Computed values

CdMg (P4/mmm) by HSE03+SOC (remark: doubtful: it relaxed to a cell whose proportions differ from the given one's by over 8%) -> density of states within about 0.2 eV of the Fermi level 0.319 states/eV per atom, mean Fermi velocity 12.94 10⁵ m/s
Hf2Ge (I4/mcm), +1% uniaxial strain along [110] by DFT (PBEsol) -> density of states within about 0.2 eV of the Fermi level 0.382 states/eV per atom, energy relative to the unstrained cell 1.279 meV/atom, uniaxial stress, positive in tension 2.135 GPa
Ni3Mg2Si Laves phase by hybrid DFT (HSE06) -> density of states within about 0.2 eV of the Fermi level 0.253 states/eV per atom
CuMo3 (Cmmm), constrained to the V3Cu lattice by mBEEF -> density of states within about 0.2 eV of the Fermi level 0.499 states/eV per atom, mean Fermi velocity 7.416 10⁵ m/s
GaNiTi (P-62m), +0.5% (10-10) biaxial strain by hybrid DFT (HSE06) -> density of states within about 0.2 eV of the Fermi level 0.327 states/eV per atom, energy relative to the unstrained cell 0.466 meV/atom, mean in-plane stress, positive in tension 1.280 GPa
Al6PtBa (P4/mmm) by DFT-LDA -> density of states within about 0.2 eV of the Fermi level 0.315 states/eV per atom
Ti4N (Cmmm) by LDA (VWN) -> density of states within about 0.2 eV of the Fermi level 0.756 states/eV per atom
Ir5Ta3 (Amm2), at 3 gigapascals by r2SCAN+SOC -> density of states within about 0.2 eV of the Fermi level 0.498 states/eV per atom